{"formula": "the gas-phase dissociative ionization e⁻ + Ru(O)H2 → Ru(O)H⁺ + H + 2 e⁻", "xc": "r2SCAN-D4//ωB97X-D3(BJ)", "remark": "not checked against measurements; a ground state's spin is unsure", "thermochemical threshold energy at 0 K [eV]": 12.06}
{"formula": "gas-phase dissociative electron attachment e⁻ + Mo(O)Me → MoO + CH3⁻", "xc": "B2GP-PLYP-D3(BJ)//ωB97X-D3(BJ)", "remark": "not checked against measurements", "thermochemical threshold energy at 0 K [eV]": 2.93}
{"formula": "gas-phase ion-pair dissociation e⁻ + InF2Cl → InFCl⁺ + F⁻ + e⁻", "xc": "CCSD(T)//ωB97X-D3(BJ)", "remark": "not checked against measurements", "thermochemical threshold energy at 0 K [eV]": 9.67}
{"formula": "the gas-phase dissociative electron attachment e⁻ + AlH(PH3) → AlH⁻ + PH3", "xc": "CCSD(T)//ωB97X-D3(BJ)", "remark": "not checked against measurements", "thermochemical threshold energy at 0 K [eV]": 0.01}
{"formula": "gas-phase ion-pair formation e⁻ + MoO2Cl(NMe2) → MoO2Cl⁻ + NMe2⁺ + e⁻", "xc": "B2GP-PLYP-D3(BJ)//ωB97X-D3(BJ)", "remark": "not checked against measurements; a ground state's spin is unsure; the ion is taken intact, though it has a lower isomer", "thermochemical threshold energy at 0 K [eV]": 10.42}
{"formula": "gas-phase dissociative electron attachment e⁻ + Ru(allyl)Cl(CO)3 → RuCl(CO)3⁻ + allyl", "xc": "PBE0-D3(BJ)//ωB97X-D3(BJ)", "remark": "not checked against measurements", "thermochemical threshold energy at 0 K [eV]": -0.30}
{"formula": "dissociative electron attachment to gas-phase ZnCl(NiPr2) yielding Zn(NiPr2)⁻ + Cl", "xc": "r2SCAN-D4//ωB97X-D3(BJ)", "remark": "not checked against measurements", "thermochemical threshold energy at 0 K [eV]": 3.41}
{"formula": "the gas-phase ion-pair formation e⁻ + CF3CHFCHF2 → CHF2CHF⁻ (as loosely held pieces) + CF3⁺ + e⁻", "case": "parent molecule: 1,1,1,2,3,3-hexafluoropropane", "xc": "PBE0-D3(BJ)//ωB97X-D3(BJ)", "remark": "not checked against measurements", "thermochemical threshold energy at 0 K [eV]": 11.18}